3C-SiC (F-43m, no. 216), tungsten atom occupying a silicon lattice site
functional: r2SCAN with HSE06 band edges
max. stable charge state q: 2 e
lower limit of the stable charge states: 0.00 e

GeSi3 (P-4m2), interstitial C, an ordered alloy
functional: r2SCAN with HSE06 band edges
remark: a lower state may be missing; this method missed its lab check
max. stable charge state q: 1 e

zinc-blende BP (F-43m), interstitial Ti
functional: r2SCAN with HSE06 band edges
remark: a lower state may be missing
max. stable charge state q: 2 e
lower limit of the stable charge states: -1 e

PbZrO3 (Pbam), Sn on Pb's site, on the 4g site with 4 O neighbours at a mean 2.50 Å
functional: DD-RSH-CAM
max. stable charge state q: 2 e

monoclinic ZrHfO4 (P2_1, no. 4), arsenic atom occupying a hafnium lattice site, atomically ordered alloy
functional: r2SCAN with HSE06 band edges
remark: this method missed its lab check
max. stable charge state q: 1 e
lower limit of the stable charge states: -1 e

sinoite (Si2ON2), platinum atom occupying a silicon lattice site
functional: r2SCAN with HSE06 band edges
remark: a charge may not be stable; the carriers may be the host's own
max. stable charge state q: 2 e

InP, silicon atom occupying an indium lattice site
functional: r2SCAN+rVV10 with HSE06 band edges
remark: this method missed its lab check
max. stable charge state q: 1 e
lower limit of the stable charge states: 0.00 e

2H-WSe2, bromine atom occupying a selenium lattice site
functional: HSE06 hybrid DFT
remark: a further charge may be stable; this method missed its lab check
max. stable charge state q: 1 e
lower limit of the stable charge states: 0.00 e

monoclinic HfO2 (P21/c), Ru on Hf's site
functional: r2SCAN with HSE06 band edges
remark: a charge may not be stable; the carriers may be the host's own
max. stable charge state q: 3 e

ZrSiO4 (I41/amd), interstitial K
functional: r2SCAN with HSE06 band edges
remark: a lower state may be missing; the carriers may be the host's own; a further charge may be stable
max. stable charge state q: 1 e
lower limit of the stable charge states: 0.00 e

2H-MoS2 (P6_3/mmc, no. 194), germanium atom occupying a sulfur lattice site
functional: DD-RSH-CAM
max. stable charge state q: 0.00 e
lower limit of the stable charge states: -2 e

monoclinic Al7ScN8 (Cm, no. 8), tungsten interstitial defect, atomically ordered alloy
functional: DD-RSH-CAM
remark: a lower state may be missing; a further charge may be stable; this method missed its lab check
max. stable charge state q: 6 e
lower limit of the stable charge states: 0.00 e

ferroelectric NbLiO3 (R3c, no. 161), zinc atom occupying a lithium lattice site
functional: r2SCAN with HSE06 band edges
remark: a further charge may be stable; this method missed its lab check
max. stable charge state q: 1 e
lower limit of the stable charge states: 0.00 e

monoclinic ZrO2 (P21/c), H on O's site, on the 4e site with 3 Zr + 1 O neighbours at a mean 2.21 Å
functional: r2SCAN with HSE06 band edges
remark: this method missed its lab check
max. stable charge state q: 1 e
lower limit of the stable charge states: -1 e

B-Ta2O5, molybdenum interstitial defect
functional: HSE06 hybrid DFT
remark: a lower state may be missing; a further charge may be stable; this method missed its lab check
max. stable charge state q: 6 e
lower limit of the stable charge states: 0.00 e

rhombohedral YOF (R-3m, no. 166), tantalum interstitial defect
functional: DD-RSH-CAM
remark: a lower state may be missing; a further charge may be stable; this method missed its lab check
max. stable charge state q: 5 e
lower limit of the stable charge states: 0.00 e

cubic Sc2O3 (Ia-3), interstitial Li
functional: HSE06 hybrid DFT
remark: a lower state may be missing; the carriers may be the host's own; a further charge may be stable; this method missed its lab check
max. stable charge state q: 1 e
lower limit of the stable charge states: 0.00 e

beta-Si3N4 (P63/m), Be on Si's site
functional: r2SCAN with HSE06 band edges
remark: a further charge may be stable
max. stable charge state q: 0.00 e
lower limit of the stable charge states: -2 e

alpha-Ga2O3, sodium interstitial defect
functional: DD-RSH-CAM
remark: a lower state may be missing; this method missed its lab check
max. stable charge state q: 1 e
lower limit of the stable charge states: 0.00 e

zinc blende CdS, carbon atom occupying a cadmium lattice site
functional: r2SCAN with HSE06 band edges
max. stable charge state q: 2 e
lower limit of the stable charge states: 0.00 e

ZnO, potassium atom occupying a zinc lattice site
functional: DD-RSH-CAM
remark: a lower state may be missing; a further charge may be stable; this method missed its lab check
max. stable charge state q: 1 e
lower limit of the stable charge states: -1 e

h-BN, arsenic atom occupying a nitrogen lattice site
functional: DD-RSH-CAM
remark: a charge may not be stable
max. stable charge state q: 2 e

bixbyite In2O3 (Ia-3, no. 206), sodium atom occupying an indium lattice site, at the 24d position, 6 × O at ⟨d⟩ = 2.19 Å
functional: HSE06 hybrid DFT
remark: a charge may not be stable
max. stable charge state q: 2 e

ZnTe, arsenic atom occupying a tellurium lattice site
functional: HSE06 hybrid DFT
remark: not checked against measurements
max. stable charge state q: 0.00 e
lower limit of the stable charge states: -1 e